* LaPt2Al (space group P6_3/mmc): DFT-r2SCAN unscreened Drude plasma frequency ħω_p 4.74 eV, unscreened plasma energy (minimum over polarisation directions) 4.34 eV, lowest plasmon energy ħω_pl 12.51 eV, LSPR quality factor −ε′/ε″ (λ = 633 nm) 0.33, solar absorptance αs (opaque) 41 %, luminous transmittance T_lum for a 10 nm thin film 41 %